We ran r²SCAN on CsHP₂O₆ (P-1) and found that its formation energy from the elements is -2.18 eV atom⁻¹. We ran r²SCAN on IrTi₆P₂ (P-62m) and found that its number of electrons in occupied 3d states per Ti atom is 3.0, its occupied Ti 3d band center relative to the Fermi level is -1.75 eV, its number of electrons in occupied 5d states per Ir atom is 7.9, its occupied Ir 5d band center relative to the Fermi level is -3.75 eV, its number of electrons in occupied 3p states per P atom is 3.9 and its occupied P 3p band center relative to the Fermi level is -4.17 eV. We ran r²SCAN on Pt₂Ni₆Ge (C2/m) and found that its calculated Eg (with SOC) is 0.00 eV. When TlSrPS4 (Pnma) is calculated with r2SCAN+rVV10, the electron band mass is 0.42 m_e. When Ga₂LaSi₂ (P-3m1) is calculated with r²SCAN, the shear modulus of elasticity is 32.0 GPa, the E is 83.8 GPa, the Poisson's ratio ν is 0.31, the crystal density is 5.09 g cm⁻³, the inverse volume compressibility is 72.7 GPa and the universal anisotropy is 1.4. We ran r²SCAN on La2RhIrGa4 (Amm2) and found that its nearest-neighbour Ir–Ga distance is 2.60 angstrom, its nearest-neighbour Rh–Ga distance is 2.60 angstrom, its nearest-neighbour La–Rh distance is 2.85 angstrom and its nearest-neighbour La–Ir distance is 2.90 angstrom. We ran r2SCAN+rVV10 on silver aluminum ditelluride (AgAlTe₂) (Pmn2₁) and found that its energy offset between the first and second valence bands is 0.80 eV. When IrRuNb₁₄ (Cmmm) is calculated with r²SCAN, the nearest-neighbour Nb–Ru distance is 2.74 angstrom, the nearest-neighbour Nb–Ir distance is 2.76 angstrom and the Nb–Nb nearest-neighbor distance is 2.78 angstrom. We ran r²SCAN on Zn₅Rh₂Sr (Immm) and found that its width of the hyperbolic region is 0.00 eV and its mean ε2 over 800–2500 nm (interband only, no Drude term) is 31. We ran r2SCAN shifted to the HSE06 gap+SOC on K2TlAsBr6 (R3) and found that its static refractive index n(0) is 2.21, its electronic contribution to the dielectric constant is 4.86, its refractive index at 589 nm is 2.51, its long-wavelength refractive-index anisotropy is 0.023, its birefringence at 589 nm is 0.038 and its lowest photon energy with direct absorption coefficient α_dir ≥ 1 μm⁻¹ is 1.96 eV. When CuTi₄Ge₃ (I4/mcm) is calculated with r²SCAN, the N_3d(EF) of Ti in states/(eV·Ti atom) is 1.21, the N_3d(EF) of Cu in states/(eV·Cu atom) is 0.11, the N_4s(EF) of Ge in states/(eV·Ge atom) is 0.011 and the N_4p(EF) of Ge in states/(eV·Ge atom) is 0.12. We ran r2SCAN shifted to the HSE06 gap on Hg2PuF8 (C2) and found that its static refractive index n(0) is 1.68, its electronic contribution to the dielectric constant is 2.83, its refractive index at 589 nm is 1.71, its long-wavelength refractive-index anisotropy is 0.028, its birefringence at 589 nm is 0.031 and its νd is 36. We ran r2SCAN+rVV10 on PdBa₂Si (R3m) and found that its mean Bader atomic volume of barium is 48.1 Å³, its mean Bader atomic volume of palladium is 26.3 Å³ and its mean Bader atomic volume of silicon is 26.4 Å³. When CdHgTe₂ (Cm) is calculated with r2SCAN+rVV10, the ∂Eg/∂p is 64.8 meV/GPa, the calculated band gap volume deformation potential is -2.78 eV, the calculated logarithmic volume derivative of the minimum direct bandgap is -2.78 eV and the inverse volume compressibility is 43.0 GPa. When Mn₂BiO₆ (P-31m) is calculated with r2SCAN+U, the mean Mn spin moment together with the spin it induces in its surroundings is 3 μ_B. We ran r2SCAN+rVV10 on HgNa₂Te₂ (Ibam) and found that its number of electrons in occupied 5d states per Hg atom is 10, its mean energy of the filled mercury 5d states measured from the valence band edge is -6.93 eV, its number of electrons in occupied 5s states per Te atom is 1.9, its mean energy of the filled tellurium 5s states measured from the valence band edge is -10.50 eV, its number of electrons in occupied 5p states per Te atom is 5.0 and its mean energy of the filled tellurium 5p states measured from the valence band edge is -1.59 eV. When C₁₂H₁₈ClIrO (P-1) is calculated with r2SCAN+rVV10, the effective mass mn* for electrons 23° away from [11−1] is 5.2 m_e, the effective mass mn* for electrons 20° away from [1−1−1] is 11 m_e and the effective mass mn* for electrons 15° away from [1−11] is 21 m_e. We ran r2SCAN+rVV10 shifted to the HSE06 gap on CsHS₃ (P2₁) and found that its lowest photon energy with direct absorption coefficient α_dir ≥ 1 μm⁻¹ is 3.12 eV, its calculated E_onset − Eg is 0.31 eV, its lowest photon energy with direct absorption coefficient α_dir ≥ 10 μm⁻¹ is 3.42 eV, its direct optical absorption coefficient α at λ = 589 nm is 0.00 per μm and its limiting efficiency of a 0.5-micrometre-thick solar cell based on the direct absorption spectrum is 2.9 %. When MoVP₂ (Imm2) is calculated with r²SCAN, the N_3d(EF) of V in states/(eV·V atom) is 1.04, the N_4d(EF) of Mo in states/(eV·Mo atom) is 0.67 and the N_3p(EF) of P in states/(eV·P atom) is 0.11. When silver tungsten oxide (Ag₂WO₄) (Pnnm) is calculated with r2SCAN shifted to the HSE06 gap, the lowest photon energy with direct absorption coefficient α_dir ≥ 1 μm⁻¹ is 3.44 eV, the calculated E_onset − Eg is 0.54 eV, the lowest photon energy with direct absorption coefficient α_dir ≥ 10 μm⁻¹ is 4.09 eV, the direct optical absorption coefficient α at λ = 589 nm is 0.00 per μm and the limiting efficiency of a 0.5-micrometre-thick solar cell based on the direct absorption spectrum is 2.3 %. When Au₂Ag₃Pt₂ (C2/m) is calculated with r²SCAN, the intensity reflection coefficient at 450 nm is 54 %, the intensity reflection coefficient at 550 nm is 58 %, the intensity reflection coefficient at 633 nm is 62 % and the intensity reflection coefficient at 650 nm is 63 %. We ran HSE06 on TmNaS₂ (R-3m) (remark: 4f levels left out) and found that its calculated Eg (direct) is 4.27 eV. When In₇Sr₂Ge (P-4m2) is calculated with r²SCAN, the intensity reflection coefficient at 450 nm is 67 %, the intensity reflection coefficient at 550 nm is 57 %, the intensity reflection coefficient at 633 nm is 57 % and the intensity reflection coefficient at 650 nm is 57 %. We ran r²SCAN on SnCu₅Ge (P4/mmm) and found that its nearest-neighbour Cu–Ge distance is 2.42 angstrom, its Cu–Cu nearest-neighbor distance is 2.67 angstrom and its nearest-neighbour Cu–Sn distance is 2.67 angstrom.